compound; space group; case; functional; 4-phonon to total scattering rate ratio τ_4ph⁻¹/τ_tot⁻¹ for heat-carrying modes at 300 K (r2SCAN) [%]; Λ50 at 300 K (phonon BTE, r2SCAN) [nm]
Ho₅Pt₂Te₂; No. 63; temperature: 300; r2SCAN meta-GGA; 9.6; 8.5
Mn₃FeS₆; No. 1; temperature: 300; r2SCAN meta-GGA; 16.3; 17.5